DFT results

Crystal & Symmetry & Functional & Energy of formation [eV per atom] & expt. \\
\hline
K6Hf2ZrTe6Cl3 & P-31m & r2SCAN+rVV10 & -1.48 & - \\
InP$_{6}$N$_{11}$ & Cm & DFT-HSE06 & -0.41 & - \\
Hf3Ru3SiAs2 & P-62m & DFT-r2SCAN & -0.95 & - \\
NiBeSi & F-43m & DFT-r2SCAN & -0.24 & - \\
As$_{2}$Te$_{3}$ & P$\bar{3}$m1 & r2SCAN+rVV10 & 0.01 & As2Te3 (C2/m): formation enthalpy = -38 kJ/mol \\
LaAuO$_{3}$ & Pbcm & DFT-r2SCAN & -2.09 & - \\
Bi$_{2}$Sb$_{2}$C$_{3}$H$_{6}$Te$_{5}$Cl$_{2}$ & P1 & rev-vdW-DF2 & -0.28 & - \\
CuAsTeSe & Pnma & DFT-HSE06 & -0.09 & - \\
BaNiC$_{2}$ & P4$_{1}$ & r2SCAN+rVV10 & -0.10 & - \\
VO$_{2}$F & Pmna & DFT-r2SCAN & -2.59 & - \\
Mg$_{3}$InSb$_{5}$Se$_{6}$S$_{6}$ & Cm & r2SCANh & -0.72 & - \\
Mg2Cu2SnGe & P-4m2 & r2SCAN+rVV10 & -0.15 & - \\
CdZnInSbTe$_{2}$ & Pmn2$_{1}$ & r2SCAN+rVV10 & -0.40 & - \\
Hf$_{3}$ZrB$_{4}$N & Pmmm & DFT-PBEsol & -1.16 & - \\
Ba$_{3}$Sr$_{2}$In$_{2}$Se$_{6}$ & R$\bar{3}$m & DFT-r2SCAN & -1.90 & - \\
Ir$_{3}$Ge$_{2}$Te & Pnma & r2SCAN+rVV10 & -0.20 & - \\